- Hf-Si-O glass (cation ratio Hf:Si = 66:34): r²SCAN+rVV10 (remark: a learned potential made the glass) Cahill minimum lattice thermal conductivity at 300 K 0.87 W/m·K, Cahill-Pohl lower limit to the thermal conductivity at high T 0.96 W/m·K, longitudinal sound velocity 4.58 km/s, shear sound velocity 2.45 km/s
- amorphous Ge47As16Se37: r²SCAN+rVV10 (remark: a learned potential made the glass; its conductivities tend to be high) Cahill minimum lattice thermal conductivity at 300 K 0.41 W/m·K, Cahill-Pohl lower limit to the thermal conductivity at high T 0.42 W/m·K, longitudinal sound velocity 3.10 km/s, shear sound velocity 1.74 km/s
- Si$_{0.663}$C$_{0.337}$:H glass (11 at.% H, 2.535 g/cc): r²SCAN+rVV10 (remark: a learned potential made the glass) Cahill minimum lattice thermal conductivity at 300 K 1.4 W/m·K, Cahill-Pohl lower limit to the thermal conductivity at high T 1.9 W/m·K, longitudinal sound velocity 8.63 km/s, shear sound velocity 5.22 km/s
- hafnium tantalum oxide glass (Hf$_{0.56}$Ta$_{0.44}$O$_{2.22}$): r²SCAN+rVV10 (remark: a learned potential made the glass) Cahill minimum lattice thermal conductivity at 300 K 0.79 W/m·K, Cahill-Pohl lower limit to the thermal conductivity at high T 0.86 W/m·K, longitudinal sound velocity 4.13 km/s, shear sound velocity 2.24 km/s
- a-Zn-Mg-Sn-In-O (cation ratio Zn:Mg:Sn:In = 36:27:22:15): r²SCAN+rVV10 (remark: a learned potential made the glass) Cahill minimum lattice thermal conductivity at 300 K 1.0 W/m·K, Cahill-Pohl lower limit to the thermal conductivity at high T 1.1 W/m·K, longitudinal sound velocity 5.35 km/s, shear sound velocity 2.79 km/s
- Se-Sb-Si glass (15 at.% Sb and 15 at.% Si, balance Se): r²SCAN+rVV10 (remark: a learned potential made the glass; its conductivities tend to be high) Cahill minimum lattice thermal conductivity at 300 K 0.24 W/m·K, Cahill-Pohl lower limit to the thermal conductivity at high T 0.25 W/m·K, longitudinal sound velocity 2.10 km/s, shear sound velocity 1.13 km/s
- indium tin tungsten oxide glass (In$_{0.58}$Sn$_{0.26}$W$_{0.16}$O$_{1.87}$): r²SCAN+rVV10 (remark: a learned potential made the glass) Cahill minimum lattice thermal conductivity at 300 K 0.83 W/m·K, Cahill-Pohl lower limit to the thermal conductivity at high T 0.91 W/m·K, longitudinal sound velocity 4.51 km/s, shear sound velocity 2.33 km/s
- amorphous Ta63Ga37 oxide: r²SCAN+rVV10 (remark: a learned potential made the glass) Cahill minimum lattice thermal conductivity at 300 K 0.78 W/m·K, Cahill-Pohl lower limit to the thermal conductivity at high T 0.84 W/m·K, longitudinal sound velocity 4.07 km/s, shear sound velocity 2.27 km/s
- SiTe$_{2}$Se glass: r²SCAN+rVV10 (remark: a learned potential made the glass; its conductivities tend to be high) Cahill minimum lattice thermal conductivity at 300 K 0.23 W/m·K, Cahill-Pohl lower limit to the thermal conductivity at high T 0.24 W/m·K, longitudinal sound velocity 2.14 km/s, shear sound velocity 1.17 km/s
- an amorphous solid of 57.5% SiO2, 18.3% CaO, 9.9% MgO, 11.0% Na2O, 3.3% Li2O by moles: r²SCAN+rVV10 (remark: a learned potential made the glass) Cahill minimum lattice thermal conductivity at 300 K 1.0 W/m·K, Cahill-Pohl lower limit to the thermal conductivity at high T 1.2 W/m·K, longitudinal sound velocity 5.58 km/s, shear sound velocity 3.17 km/s
- amorphous Ga28Te66Se6: r²SCAN+rVV10 (remark: a learned potential made the glass; its conductivities tend to be high) Cahill minimum lattice thermal conductivity at 300 K 0.26 W/m·K, Cahill-Pohl lower limit to the thermal conductivity at high T 0.27 W/m·K, longitudinal sound velocity 2.39 km/s, shear sound velocity 1.31 km/s
- zinc aluminum oxide glass (Zn$_{0.8}$Al$_{0.2}$O$_{1.1}$): r²SCAN+rVV10 (remark: a learned potential made the glass) Cahill minimum lattice thermal conductivity at 300 K 1.0 W/m·K, Cahill-Pohl lower limit to the thermal conductivity at high T 1.1 W/m·K, longitudinal sound velocity 5.49 km/s, shear sound velocity 2.66 km/s